Computed values

HfZrTiTe3S3 (P1)
functional: r²SCAN+D3(BJ)
calculated band-gap energy: 0.00 eV

niobium metal (Fddd)
functional: optB88-vdW
remark: without LO-TO splitting
highest phonon wavenumber at q = 0 (without LO–TO splitting): 220 cm^-1

Y3PtZn3Si2 (P-62m)
functional: DFT-PBEsol
intrinsic resistivity at 300 K: 42.9 micro-ohm cm

La2TiNbGe2 (P-4m2), biaxially strained by -1% in the (001) plane
functional: PBEsol+DMFT
largest paramagnetic-state d-shell local moment at long times: 0.200 μB
largest equal-time local magnetic moment of any d shell: 1.757 μB
quasi-particle mass in units of the bare band mass: 1.069

NaAg2GaCl6 (R3)
functional: PET-OMat-S (machine-learned potential)
remark: without LO-TO splitting
highest phonon wavenumber at q = 0 (without LO–TO splitting): 263 cm^-1

Zr2Zn (I4/mmm)
functional: DFT-PBEsol
minimum optical phonon frequency ω_min at the Γ point (imaginary modes negative): 149.1 cm^-1

Zn5S2Se2Te (I-4m2)
functional: PET-OMat-S (machine-learned potential)
remark: without LO-TO splitting
highest phonon wavenumber at q = 0 (without LO–TO splitting): 289 cm^-1

InAl5P6 (C222)
functional: GFN1-xTB (tight binding)
remark: without LO-TO splitting
highest phonon wavenumber at q = 0 (without LO–TO splitting): 394 cm^-1

SrZn (R-3m)
functional: r²SCAN+D3(BJ)
atomic volume: 33.5 Å³/atom

Sc2OS2 (Cmc2_1)
functional: rVV10
hole effective mass mh* harmonically averaged over directions: 0.817 m_e
Voigt–Reuss–Hill shear modulus: 43.70 GPa
Young's modulus (Voigt–Reuss–Hill average): 114.6 GPa
ν_VRH: 0.312
polycrystalline longitudinal elastic wave velocity vl: 6.876 km s⁻¹

Zn6S5Te (Cm)
functional: PET-OMat-S (machine-learned potential)
E_form: -0.72 eV per atom

B2 CaPd
functional: HSE12
calculated band-gap energy: 0.00 eV

RuRh3Pt4 (P4/mmm)
functional: DFT-HSE06
E_form: 0.08 eV per atom

Sr4SnGeO8 (C2/m)
functional: rigid-ion Morse (force field)
atomic volume: 14.0 Å³/atom

Ga2Al2As3Bi (Cmm2)
functional: DFT-HSE06
calculated smallest direct gap: 0.738 eV

Cd2Sn2As2BiSb (C2)
functional: DFT-r2SCAN
avg. distance from Sb to its 4 NNs: 2.812 angstrom
avg. distance from Bi to its 4 NNs: 2.888 angstrom